Computed values

Q: What does DFT-PBEsol give for ordered GaAs0.75P0.25 (space group P-43m)?
A: The Poisson's ratio (Hill average) is 0.240, the Vickers hardness (empirical estimate) is 6.867 GPa, the longitudinal speed of sound in a polycrystal is 5.139 km/s, the transverse speed of sound in a polycrystal is 3.004 km/s and the elastic Debye temperature is 353.8 K.